At the r²SCAN level, Sc3Pd2Ga9 [Immm] shows an electrons per atom (filled shells, Sc 3d) of 1.9, a band centre from the Fermi level (filled shells, Sc 3d) of -2.33 eV, an electrons per atom (filled shells, Pd 4d) of 9.3, a band centre from the Fermi level (filled shells, Pd 4d) of -4.21 eV, an electrons per atom (filled shells, Ga 4s) of 1.0 and a band centre from the Fermi level (filled shells, Ga 4s) of -7.71 eV.

According to r²SCAN+rVV10, ZnBr2·2H2O [Immm] has an electrons per atom (filled shells, Zn 3d) of 10, a band centre from the valence band top (filled shells, Zn 3d) of -4.77 eV, an electrons per atom (filled shells, O 2p) of 5.1, a band centre from the valence band top (filled shells, O 2p) of -4.19 eV, an electrons per atom (filled shells, H 1s) of 0.4 and a band centre from the valence band top (filled shells, H 1s) of -6.98 eV.

At the r²SCAN level, NiMoTiHf [F4̄3m, cubic] shows an electrons per atom (filled shells, Hf 5d) of 3.1, a band centre from the Fermi level (filled shells, Hf 5d) of -2.31 eV, an electrons per atom (filled shells, Ti 3d) of 2.8, a band centre from the Fermi level (filled shells, Ti 3d) of -1.76 eV, an electrons per atom (filled shells, Mo 4d) of 5.7 and a band centre from the Fermi level (filled shells, Mo 4d) of -1.70 eV.

According to r²SCAN+rVV10, CdHgAgCl₅ [C2/c, monoclinic] has an electrons per atom (filled shells, Cl 3p) of 5.6 and a band centre from the valence band top (filled shells, Cl 3p) of -2.32 eV.

At the r²SCAN+rVV10 level, InIrF6 [C2/m] shows an electrons per atom (filled shells, In 5s) of 0.4, a band centre from the valence band top (filled shells, In 5s) of -7.60 eV, an electrons per atom (filled shells, In 5p) of 0.5, a band centre from the valence band top (filled shells, In 5p) of -6.37 eV, an electrons per atom (filled shells, Ir 5d) of 6.9 and a band centre from the valence band top (filled shells, Ir 5d) of -1.85 eV.

At the r²SCAN level, RuLaSi₂ [P2₁/m, monoclinic] shows an electrons per atom (filled shells, Si 3p) of 2.7 and a band centre from the Fermi level (filled shells, Si 3p) of -3.37 eV.

At the r²SCAN+rVV10 level, C₈H₂₃Cl₂N₃V [Cc, monoclinic] shows an electrons per atom (filled shells, C 2p) of 3.0, a band centre from the valence band top (filled shells, C 2p) of -6.03 eV, an electrons per atom (filled shells, Cl 3p) of 5.6 and a band centre from the valence band top (filled shells, Cl 3p) of -3.19 eV.

At the r²SCAN level, Sc3Al2Ge4 [C2/m] shows an electrons per atom (filled shells, Ge 4p) of 3.1 and a band centre from the Fermi level (filled shells, Ge 4p) of -3.12 eV.

According to r²SCAN, AgN3O4 [Pbca] has an electrons per atom (filled shells, Ag 4d) of 9.9, a band centre from the valence band top (filled shells, Ag 4d) of -1.20 eV, an electrons per atom (filled shells, N 2p) of 2.2, a band centre from the valence band top (filled shells, N 2p) of -6.39 eV, an electrons per atom (filled shells, O 2p) of 4.4 and a band centre from the valence band top (filled shells, O 2p) of -4.02 eV.

At the r²SCAN level, CoFe₃ [C2/m, monoclinic] shows an electrons per atom (filled shells, Fe 3d) of 6.8, a band centre from the Fermi level (filled shells, Fe 3d) of -2.50 eV, an electrons per atom (filled shells, Co 3d) of 7.7 and a band centre from the Fermi level (filled shells, Co 3d) of -2.77 eV.

According to r²SCAN+rVV10, MoW₃Te₂Se₆ [P3m1, trigonal] has an electrons per atom (filled shells, Te 5p) of 4.1, a band centre from the valence band top (filled shells, Te 5p) of -3.34 eV, an electrons per atom (filled shells, Se 4p) of 4.2 and a band centre from the valence band top (filled shells, Se 4p) of -3.93 eV.

At the r²SCAN+rVV10 level, PtTeICl [P2₁/m, monoclinic] shows an electrons per atom (filled shells, Pt 5d) of 8.8, a band centre from the valence band top (filled shells, Pt 5d) of -3.78 eV, an electrons per atom (filled shells, Te 5s) of 1.9, a band centre from the valence band top (filled shells, Te 5s) of -11.66 eV, an electrons per atom (filled shells, Te 5p) of 3.6 and a band centre from the valence band top (filled shells, Te 5p) of -4.18 eV.